Computed values

* TiCr2 (P63/mmc), on the lattice of HfCr2: r2SCAN meta-GGA average nearest-neighbour interatomic distance 2.608 Å, average Ti-site bond length (16 nearest neighbors) 2.956 Å
* Ti5Al2C3 MAX phase, +3% biaxial strain in the (0001) plane, other dimensions held: DFT-LDA average nearest-neighbour interatomic distance 2.261 Å, d_min(C–first shell) 2.074 Å, longest center-to-vertex distance in the C coordination polyhedron 2.201 Å
* Sc4InN5 (Immm), +3% biaxial strain in the (001) plane, other dimensions held: r2SCAN meta-GGA average nearest-neighbour interatomic distance 2.281 Å, d_min(N–first shell) 2.253 Å, longest center-to-vertex distance in the N coordination polyhedron 2.360 Å
* Ba3Al3SiGe2 (R32), +4.5% biaxial strain in the (0001) plane, other dimensions held: DFT (PBE) average nearest-neighbour interatomic distance 2.970 Å, d_min(Si–first shell) 2.594 Å, longest center-to-vertex distance in the Si coordination polyhedron 2.594 Å
* Na6SnWO8 (P2), +2.4% biaxial strain in the (001) plane, other dimensions held: DFT (PBEsol) average nearest-neighbour interatomic distance 2.103 Å, d_min(O–first shell) 1.845 Å, longest center-to-vertex distance in the O coordination polyhedron 2.438 Å
* tistarite (Ti2O3), on the lattice of Fe2O3: r2SCAN meta-GGA average nearest-neighbour interatomic distance 1.990 Å, average Ti-site bond length (3 nearest neighbors) 1.990 Å
* ordered CdS0.1Se0.9 (Cm), +1.5% shear strain between [010] and [100]: DFT (PBEsol) average nearest-neighbour interatomic distance 2.609 Å, d_min(S–first shell) 2.532 Å, longest center-to-vertex distance in the S coordination polyhedron 2.563 Å
* Ga2NBr (P3m1), on the lattice of Ga2NI: rVV10 average nearest-neighbour interatomic distance 2.315 Å, average distance from the Br site to the atoms in its nearest-neighbour shell 3.154 Å
* NiVAs2 (Pmn21), +1.6% uniaxial strain along [100], other dimensions held: DFT (PBEsol) average nearest-neighbour interatomic distance 2.400 Å, d_min(Ni–first shell) 2.409 Å, longest center-to-vertex distance in the Ni coordination polyhedron 2.951 Å
* SnSi3 (P3m1), on the lattice of GeSi3: DFT-LDA average nearest-neighbour interatomic distance 2.314 Å, average Sn-site bond length (4 nearest neighbors) 2.437 Å
* CdTe (Fm-3m), on the lattice of MnTe: DFT (PBE) average nearest-neighbour interatomic distance 2.882 Å, average Cd-site bond length (6 nearest neighbors) 2.882 Å
* ordered Cd0.25Mg0.75O (P3m1), +1.8% shear strain between [0001] and [11-20]: DFT (PBE) average nearest-neighbour interatomic distance 2.011 Å, d_min(Mg–first shell) 1.983 Å, longest center-to-vertex distance in the Mg coordination polyhedron 2.028 Å